At the SevenNet-l3i5 (machine-learned potential) level, Sc2InN3 in No. 139 shows a stiffness matrix element C44 of 106.8 GPa, a νH of 0.256, a longitudinal wave velocity of the polycrystalline aggregate of 7.621 km/s, a polycrystalline transverse sound velocity of 4.366 km/s and a θD^el of 630.2 K.